strontium zinc oxide SrZn3O4 (space group #121)
functional: a calculation of effective masses (r²SCAN on HSE06's structure, without spin-orbit coupling)
average effective mass of holes: 3.78 m_e
electron density-of-states effective mass: 0.28 m_e
minimum directional electron effective mass: 0.28 m_e
electron effective mass in the heaviest direction: 0.28 m_e
vertical energy gap from the conduction band edge to the next band up: 3.95 eV
hole density-of-states effective mass: 6.99 m_e

KGaSnO4 (space group Pna21)
functional: r²SCAN
E_form: -1.84 eV per atom

AuHSiSr (space group #156)
functional: GGA-PBEsol
ρ_max/ρ_min over crystal directions: 1.54
ρel-ph (T = 300 K, lowest-resistivity direction): 22.71 μΩ-cm
electrical resistivity of a square nanowire 8 nm wide at 300 K: 31.7 μΩ-cm
Drude transport lifetime τtr at T = 300 K: 12.3 fs
unscreened plasma energy ħω_p calculated with the PBEsol functional: 3.67 eV
Ziman resistivity ρe-ph at T = 77 K: 4.32 μΩ-cm

Sc2Se3 (space group Fddd)
functional: HSE
theoretical VBM–CBM gap: 1.46 eV
experiment: band gap = 2.13 eV

Ba3Sc2O6 (space group I4/mmm)
functional: HSE
theoretical smallest direct gap: 3.42 eV

RbGeBr3 (rubidium germanium bromide) (space group #160)
functional: r²SCAN+rVV10, for one domain at 0 K
absolute value of the piezoelectric charge constant d33 along the c axis: 94.2 pC/N

As2Ca4Ga2S3 (space group #164)
functional: r²SCAN
E_form: -1.68 eV per atom

La3NS3 (space group #62)
functional: DD-r²SCANH with spin-orbit coupling
DD-r²SCANH Eg(min. direct) − Eg(fundamental): 0.04 eV

tin fluoride SnF3 (space group #148)
functional: an independent-particle absorption spectrum (r²SCAN, shifted to HSE06's gap)
refractive-index anisotropy at 589 nm: 0.020
index of refraction at 589 nm: 1.65
theoretical absorption onset offset E_onset − Eg: 0.26 eV

NaTiO(AsO4) (space group Cc)
functional: r²SCAN
E_form: -2.32 eV per atom

AlGaNa2O8Si2 (space group #81)
functional: r²SCAN
mass per unit volume: 2.91 g/cm^3
signed distance to the hull of all other phases (positive above): 29 meV per atom
cohesive energy Ec: 5.62 eV per atom

Zn5Al intermetallic (space group #65)
functional: r²SCAN
E_form: 0.04 eV per atom

rock-salt zirconium mononitride (space group #225)
functional: anisotropic Eliashberg theory in PBEsol
Tc (aniso. Eliashberg): 8.9 K
experiment: superconducting temperature = 9.8 K

indium niobium molybdenum sulfide In4NbMoS4 (space group #6)
functional: rev-vdW-DF2
E_form: -0.68 eV per atom

magnesium gallium telluride MgGa2Te4 (space group #82)
functional: r²SCAN+rVV10
electron effective mass: 0.45 m_e

SrPd2Al3 intermetallic (space group #191)
functional: r²SCAN
bulk resistivity at room temperature: 19.4 μΩ-cm